DFT results

[HSE06] ZnPbSe2 in P63mc, substitutional Ga on the Pb site (GaPb), 1 in 8 (remark: doubtful: it includes the strain energy of another functional's geometry): ΔE_sub = 0.62 eV
[PBEsol] W2ZnLa2Ba2O12 in R-3, substitutional Nb on the W site (NbW), 1 in 4: ΔE_sub = 0.64 eV